DFT results

crystal; case; functional; remark; result
gaseous CH2CFCH2; -; ωB97M-V//ωB97X-D3(BJ); not checked against measurements; EA_ad 0.89 eV
gaseous BCl(dmp); name: chloro(3-dimethylaminopropyl)boron; ωB97M-V//ωB97X-D3(BJ); "not checked against measurements; the ion is at best metastable"; adiabatic electron affinity (optimised anion fragmented but still loosely held together) -0.25 eV